1. Cu2O:N (N_N = 10^17.5 cm⁻³, T_growth = 890 °C, anion share = 1): r2SCAN acceptor level 0.160 eV, log10 of the compensating charge per cm³ 16.17